Computed values

Compound  Space group  Functional  Remark  Result
Pd₁₅AuSn₄  P4/mmm  r²SCAN  -  atomic volume 15.9 Å3/atom
V₆RhIr  Pm-3  r²SCAN  -  DOS at E_F 0.48 per eV per atom
IrAsTe  P2₁/c  r2SCAN shifted to the HSE06 gap  -  n_∞ 3.96; clamped-ion dielectric permittivity ε(∞) 15.7; optical constant n at 589 nm 5.24; long-wavelength Δn 0.184; Δn(589 nm) 0.636; direct absorption edge (α = 1 μm⁻¹) 1.81 eV
InSbO₃  R-3  r2SCAN+rVV10  -  E_f -1.62 eV per atom
Sc₄Zn₂Ga₅  P2/m  r²SCAN  -  atomic volume 17.9 Å3/atom
YHfNi₂As₂  P6₃/mmc  r²SCAN  -  atomic volume 16.9 Å3/atom
MgTaPd₄  C2/m  r²SCAN  -  bare conduction-electron plasma energy E_p 4.77 eV; smallest eigenvalue of the unscreened plasma frequency tensor 3.76 eV; lowest plasmon energy 10.17 eV; fraction of incident sunlight absorbed by an opaque specimen 40 %; luminous transmittance of a 10 nm thick film 22 %; bandwidth of hyperbolic dispersion 0.00 eV
RbSnSe₂S  P-1  r2SCAN+rVV10  -  K/G 2.01; longitudinal wave velocity 2.80 km s⁻¹; v_t 1.53 km s⁻¹; average sound velocity 1.71 km s⁻¹; Debye temperature T_D 164 K; minimum lattice thermal conductivity κ_min 0.34 W/m-K
Rb₂PbMgF₆  Fm-3m  HSE  -  computed bandgap energy 6.58 eV
MgSb  Pbca  r2SCAN+rVV10  -  m_e* (DOS) 1.1 m₀; effective density of states in the conduction band at 300 K 3e+19 cm^-3; E_CB2 − E_CB1 0.00 eV; effective hole mass 0.47 m₀; hole DOS effective mass 0.89 m₀; effective DOS N_v (T = 300 K) 2.1e+19 cm^-3
NbW₃Be₈  P3m1  r²SCAN  -  Nb 4d projected DOS at the Fermi level (states/eV per Nb atom) 0.50; W 5d projected DOS at the Fermi level (states/eV per W atom) 0.42
ScZr₂Ru  P4mm  r²SCAN  -  bare conduction-electron plasma energy E_p 3.25 eV; smallest eigenvalue of the unscreened plasma frequency tensor 2.48 eV; lowest plasmon energy 12.59 eV; quasi-static Q_LSPR (−ε_1/ε_2) at 633 nm 0.10; fraction of incident sunlight absorbed by an opaque specimen 41 %; luminous transmittance of a 10 nm thick film 26 %
C₇H₁₃ClOPdS  P-1  r2SCAN+rVV10  -  K/G 1.89; longitudinal wave velocity 3.37 km s⁻¹; v_t 1.88 km s⁻¹; average sound velocity 2.09 km s⁻¹; Debye temperature T_D 295 K; minimum lattice thermal conductivity κ_min 0.89 W/m-K
VMo₂Pd₈  C2/m  r²SCAN  -  DOS at E_F 0.79 per eV per atom
Rh5PtAl6  Cmmm  r²SCAN  metallic, and in good metals electrons carry most of the heat  K/G 2.26; longitudinal wave velocity 6.12 km s⁻¹; v_t 3.23 km s⁻¹; average sound velocity 3.61 km s⁻¹; Debye temperature T_D 453 K; minimum lattice thermal conductivity κ_min 1.2 W/m-K
RbSrI₂Br  P4/mmm  r2SCAN+rVV10  -  effective hole mass parallel to the ab plane 0.94 m₀